Simulation summary

| crystal | space group | system | theory | remark | result |
|---|---|---|---|---|---|
| rubidium hexachlorozirconate | I4/m | - | PBEsol | - | modulus of rigidity (Hill average) 4.76 GPa; VRH Young's modulus 12.37 GPa; elastic modulus C$_{11}$ 21.24 GPa; elastic modulus C$_{12}$ 5.68 GPa; elastic modulus C$_{13}$ 7.43 GPa; elastic modulus C$_{33}$ 11.85 GPa |
| IrCoGa2 | P4/mmm | Al substituting for Co, 1 in 8 | PBEsol | - | substitution energy E$_{sub}$ 1.44 eV |
| Br1 Cu1 H6 N2 | C2/c | Ge on the N site (Ge$_{N}$), 1 in 12 | r2SCAN+D3(BJ) | doubtful | total spin moment m$_s$ of the cell 1 μB |
| Ti3ZnO | Cmcm | neutral Ti vacancy (site 1 of 2), 30-atom cell, from the pure elements | r²SCAN | - | ΔE$_f$ 2.39 eV |
| O1 Sr2 Te1 | Cmcm | (110) surface plane, 4.1 Å film | r²SCAN | - | surface energy γ 0.55 J m-2 |
| Au1 Pd8 Sn2 | C2/m | (110) surface plane, 7.8 Å film | SOGGA | - | work function φ 4.57 eV |
| Mg1 S1 Se2 Zn2 | P3m1 | (11$\bar{2}$0) surface plane, 6.0 Å film | HSEsol | - | theoretical smallest direct gap 3.247 eV |
| F1 H4 K5 | Immm | - | PBEsol | - | theoretical widest gap in the density of states around E$_F$ 3.455 eV; theoretical energy gap between occupied and unoccupied states 3.455 eV |